Computed values

We ran detailed balance with unit sticking on r²SCAN+rVV10//rev-vdW-DF2 on Al(N(CH3)2)(CH3)2 adsorbed on Mo(321) (remark: the same calculation in rev-vdW-DF2 missed its lab check on binding energies; some starts fell apart, so it may be short-lived) and found that its common logarithm of the desorption rate coefficient k_des in s⁻¹ at 200 °C is -16.8, its common logarithm of the desorption rate coefficient k_des in s⁻¹ at 300 °C is -10.5 and its common logarithm of the desorption rate coefficient k_des in s⁻¹ at 400 °C is -6.2.

We ran r²SCAN-D4//ωB97X-D3(BJ) on gaseous Co(CO)(NO)(SMe2) (name: carbonyl(dimethyl sulfide)(nitrosyl)cobalt) (remark: not checked against measurements) and found that its first vertical ionization energy is 6.96 eV, its adiabatic ionization energy (AIE) is 6.93 eV and its adiabatic electron affinity is 0.79 eV.

We ran transition-state theory on rev-vdW-DF2//r²SCAN+rVV10 on the reaction [C2F3O2]* + Hf(NMe2)4 → NMe2* + [C2F3O2]Hf(NMe2)3 (Hf(NMe2)4 = tetrakis(dimethylamido)hafnium) at a full inhibitor layer of CF3COOH (bound by CF3COOH + NH2* → C2O2F3* + NH3; 3.4 per nm²), less one molecule per cell, on a-Si3N4 slab terminated by NH2 (4.3 nm⁻²) and NH (4.3 nm⁻²) (1.16 nm² supercell, gas pressure 10 Pa) (remark: not checked against measurements; an unconfirmed saddle; its edge-sharing tetrahedra may be unusually reactive; one patch of a glass that a learned potential made; the slab has a lower form; with estimated vibrations) and found that its lg(k/s⁻¹) for the reaction starting from the adsorbed state, 250 °C is -12.0.

We ran ωB97M-V//ωB97X-D3(BJ) on the gas-phase dissociation InMe(SiMe3) → In(SiMe3) + CH3 (remark: not checked against measurements) and found that its BDE(0 K) is 1.47 eV.

We ran DFT (r2SCAN) on a Zn atom (bonded to 5 O; to 4 O without the defect; 3.39 Å from the defect) at an O vacancy (charge +2; the missing O was bonded to 3 In and 1 Zn; nearest metals In at 2.4 Å, In at 2.6 Å, Zn at 2.6 Å, In at 2.7 Å and In at 3.3 Å) in amorphous 4:1:1 indium-gallium-zinc oxide (remark: such values missed their lab check; a learned potential made the glass) and found that its ⁶⁷Zn quadrupolar coupling constant C_Q is -17.9 MHz and its EFG asymmetry parameter η is 0.70.

We ran r²SCAN+rVV10 on a free-standing rutile (P42/mnm) SnO2(100) slab with 4 cation layers (unpassivated) (remark: not checked against measurements) and found that its ⟨q_Bader⟩ of cations in cation layer 1 (surface layer = 1, average of both faces) is 2.45 e and its ⟨q_Bader⟩ of cations in cation layer 2 (surface layer = 1, average of both faces) is 2.59 e.

We ran RPBE + defect scattering theory on Pd on Si's site in MoSi2 (I4/mmm) (remark: not checked against measurements; only the initial slope, as a whole at.% may add far less; may not be converged with the cell's size) and found that its orientationally averaged specific residual resistivity (dilute limit) is 178 μΩ cm per at.%.

We ran HSE06//r²SCAN+rVV10 on Si(111) with one H on every top Si atom after H→Cl exchange of 0.9 per nm² (1.15 nm² slab cell) (remark: r2SCAN+rVV10 missed its lab check on level shifts) and found that its shift of the vacuum level from the unmodified surface, relative to the potential deep in the slab is 0.22 eV.

When a vanadium-for-In substitution in bixbyite In2O3 (Ia-3) (In site in a shell of 6 O, mean radius 2.19 Å, charge states +1 and 0 with net moments of 1 μB and 2 μB respectively) is calculated with hybrid DFT (HSE06) (remark: such energies were too low in their lab check), the Franck-Condon photoionization energy for electron release from charge 0 is 1.35 eV.

We ran RPBE on the asymmetric 48.9° grain boundary (1 -4 0)/(-10 -2 7) (Σ51) in fluorite CoSi2 (remark: not checked against measurements) and found that its γ_GB is 1.2 J/m2.

We ran r²SCAN+rVV10 on the reaction Hf(NMe2)4 → Hf(NMe2)3* + NMe2* (Hf(NMe2)4 = tetrakis(dimethylamido)hafnium) on clean TiN(100) (in-plane cell area 1.16 nm²) (remark: crowded by its periodic images) and found that its Bader net atomic charge of the reacting Ti at the saddle point is 1.86 e, its Bader net atomic charge of the reacting Hf at the saddle point is 2.21 e and its Bader net atomic charge of the reacting N at the saddle point is -1.20 e.

We ran r²SCAN+rVV10 on C6H6 adsorbed on bare Cu(111) (0.88 nm² cell) and found that its shortest carbon–copper distance, from the molecule to the surface is 2.80 Å and its net molecular charge in the adsorbed state (Bader partitioning) is 0.02 e.